Calculations on ZrSiO₄ [P4/nbm, no. 125] with GW (G₀W₀@PBE) yield a calculated E_g (direct) of 5.195 eV.